Calculated properties

Formula, Symmetry, Functional, Remark, Magnetic moment [μB/atom]
BaTa2O6, Pbam, DFT-r2SCAN, -, 0.00
Ag24CoP24S23, P1, DFT-r2SCAN, the magnetic order is undecided, 0.01
CsBiCl4, C2/c, r²SCAN+rVV10, -, 0.00
BiSc3O6, R-3, DFT-r2SCAN, -, 0.00
Ag2HgGeS4, Pc, DFT-r2SCAN, -, 0.00
KCuF4, I4/mcm, r²SCAN+U, -, 0.00
Cu16Fe8Si7PSe32, C2, DFT-r2SCAN, the magnetic order is undecided, 0.00
Sc39N34, P-3m1, DFT-r2SCAN, -, 0.00
Ag16ZrSi7S24, P1, r²SCANh, -, 0.00
RbYTe2, R-3m, r²SCAN+rVV10, -, 0.00
AgCdInSe3, Cc, r²SCAN+rVV10, -, 0.00
MgIn16Ge7Te32, I-4, HSEsol, -, 0.00